When CsKTlTaSe4 (space group I222) is calculated with MACE-MPA-0+D3(BJ) (machine-learned potential), the volume is 33 Å³/atom.

When AgCuIn$_{2}$Te$_{4}$ (space group I-4) (P = 4 GPa) is calculated with PET-MAD-S 1.6 (machine-learned potential), the volume is 30 Å³/atom.